{"formula": "CHC adsorbed on Ni/Si-terminated NiSi(010) (axes b < a < c)", "xc": "RPBE//rev-vdW-DF2", "remark": "the same calculation in rev-vdW-DF2 missed its lab check", "ΔE_f [CH4(g)/H2(g) reference] [eV]": 3.46}